First-principles data

1. Zr0.75Mn0.25O2 in P21/c, random solid solution: DFT-r2SCAN E_f -3.24 eV atom⁻¹
2. β-ZnC2O4 (001), O termination above O and C, from the bulk band edges: DFT-HSE06 ionisation energy 8.85 eV
3. c-Hf3N4, N_i, equilibrated with the crystal's decomposition phases: r2SCAN with HSE06 band edges formation energy in the +1 charge state with the Fermi level at the valence band maximum 3.47 eV, formation energy in the 0 charge state with the Fermi level at the valence band maximum 4.02 eV, formation energy in the -1 charge state with the Fermi level at the valence band maximum 4.67 eV
4. Cs4CeO4 in C2/m: r2SCAN+rVV10 computed energy band gap 2.50 eV
5. α-V2O5 in Pmmn, neutral O vacancy, site 4e at 0.25 0.1 0.49, O-rich: r2SCAN+rVV10 unrelaxed defect formation energy 3.85 eV, change in total magnetic moment 2 μ_B
6. Bi0.25Eu0.75VO4 in I41/amd, random solid solution: DFT-r2SCAN E_f -2.76 eV atom⁻¹
7. Ru4Si3 (100) in Pnma, Ru (out of Ru2Si2) termination above RuSi (out of Ru3Si), 2 Ru (out of Ru3Si), Si, RuSi2 (out of Ru2Si2) and Si: DFT-r2SCAN out-of-plane displacement of outer ruthenium atoms (positive away from the slab centre) -0.45 Å
8. Sc2PtCuGa4 (102) in Amm2, Sc termination above Ga: DFT-r2SCAN work function φ 3.88 eV
9. MnIr6Al5 (001) in Cmmm, MnAl2 termination above 3 Ir and, on the other side, 3 Ir termination above 3 Al: DFT-r2SCAN average surface energy of the two slab faces 3.00 J m⁻², isotropic part of the mean tensile surface stress 3.3 N/m
10. Sr2Bi2O2S3 in C2/m, Li on Sr's site: r2SCAN with HSE06 band edges E(0/−) - E_VBM 0.01 eV, E_CBM - E(0/−) 2.07 eV
11. ordered Hf0.25Zr0.75Ru (11-20) in R-3m, HfZr3Ru4 termination above HfZr3Ru4: DFT-r2SCAN work function φ 4.25 eV
12. wurtzite GaAs in P63mc: DFT-r2SCAN computed E_g (direct) 0.97 eV; vs experiment: GaAs (sphalerite, F-43m): band gap 1.42 eV (298 K)